At the WC level, CoNi₃Si₄ in No. 6 shows a near-Fermi-level density of states (DOS, window half-width ≈ 0.2 eV) of 0.295 states/eV per atom.
At the vdW-DF-cx level, TaTiSe4 in P-6m2 shows a near-Fermi-level density of states (DOS, window half-width ≈ 0.2 eV) of 0.657 states/eV per atom.
According to DFT-PBEsol, Sn₃Bi₂ in No. 224 (remark: doubtful: the k-mesh, or the interpolation on it, may be too coarse) has a near-Fermi-level density of states (DOS, window half-width ≈ 0.2 eV) of 0.303 states/eV per atom.
At the DFT (LDA) level, LaYTe₆ in No. 38 (-1% biaxial strain in the (001) plane) shows a near-Fermi-level density of states (DOS, window half-width ≈ 0.2 eV) of 0.248 states/eV per atom, a strain energy of 2.634 meV atom⁻¹ and a mean biaxial stress (tension positive) of -1.638 GPa.
According to DFT-PBEsol, TiMoTe₄ in No. 187 (+3% biaxial strain in the (0001) plane) has a near-Fermi-level density of states (DOS, window half-width ≈ 0.2 eV) of 0.326 states/eV per atom.
According to DFT-PBE, NiCu₃ in No. 123 has a near-Fermi-level density of states (DOS, window half-width ≈ 0.2 eV) of 0.557 states/eV per atom and a ⟨vF⟩ of 5.027 10⁵ m/s.
At the DFT-PBE level, ZrTaCoSi₂ in No. 119 (-3% biaxial strain in the (001) plane, other dimensions held) shows a near-Fermi-level density of states (DOS, window half-width ≈ 0.2 eV) of 0.703 states/eV per atom, an electron spin polarization in an energy window around EF of 4.80 %, a largest single-site spin moment (m_max) of 1.043 μB, a strain energy of 34.97 meV atom⁻¹ and a mean biaxial stress (tension positive) of -12.33 GPa.
According to DFT-PBE, CoPdSi₂ in No. 4 has a near-Fermi-level density of states (DOS, window half-width ≈ 0.2 eV) of 0.420 states/eV per atom.
According to DFT (LDA), Fe₃Co₃Si₂ in No. 160 (remark: doubtful) has a near-Fermi-level density of states (DOS, window half-width ≈ 0.2 eV) of 0.366 states/eV per atom and an electron spin polarization in an energy window around EF of 16.55 %.
At the DFT-PBEsol level, L12 PtNi3 in Pm-3m (at 8 GPa) shows a near-Fermi-level density of states (DOS, window half-width ≈ 0.2 eV) of 1.591 states/eV per atom, an electron spin polarization in an energy window around EF of -65.39 % and a largest single-site spin moment (m_max) of 0.694 μB.
At the DFT-PBE level, CoZnO₂ in No. 166 (started as R-3m) (remark: not the ground state; doubtful) shows a near-Fermi-level density of states (DOS, window half-width ≈ 0.2 eV) of 0.729 states/eV per atom.
According to DFT-PBEsol, Hf₃Cu in No. 221 has a near-Fermi-level density of states (DOS, window half-width ≈ 0.2 eV) of 1.284 states/eV per atom and a ⟨vF⟩ of 2.569 10⁵ m/s.
At the DFT-PBEsol level, TiTaRe₂ in No. 47 (+1% biaxial strain in the (010) plane) shows a near-Fermi-level density of states (DOS, window half-width ≈ 0.2 eV) of 0.503 states/eV per atom, a strain energy of 3.652 meV atom⁻¹ and a mean biaxial stress (tension positive) of 3.934 GPa.
In experiments on unstrained CoPd (phase not stated), the ordered moment is 2 μB (for Co, neutron diffraction). According to DFT-PBEsol, CoPd in No. 6 (+6.75% shear strain between [001] and [010]) has a near-Fermi-level density of states (DOS, window half-width ≈ 0.2 eV) of 1.030 states/eV per atom, an electron spin polarization in an energy window around EF of -70.63 %, a largest single-site spin moment (m_max) of 1.920 μB, a strain energy of 12.03 meV atom⁻¹ and a shear stress of 4.450 GPa.
At the DFT (r2SCAN) level, Sc₆BSnSi in No. 174 shows a near-Fermi-level density of states (DOS, window half-width ≈ 0.2 eV) of 1.314 states/eV per atom.
According to vdW-DF-cx, platinum ditelluride in No. 164 has a near-Fermi-level density of states (DOS, window half-width ≈ 0.2 eV) of 0.433 states/eV per atom and a ⟨vF⟩ of 5.908 10⁵ m/s.